compound & space group & system & theory & remark & surface energy [J/m²] \\
\hline
cubic NbW7 (110) & No. 229 & - & DFT-r2SCAN & - & 3.4 \\
YCo3B2 & P6/mmm & (11-21) surface, no spin & RPBE & - & 2.0 \\
triclinic Lu17Al6CrO36 (100) & No. 1 & - & DFT-r2SCAN & may be polar & 1.8 \\
ThTa2O7 & C2/m & (40-1) surface & DFT-r2SCAN & - & 1.0 \\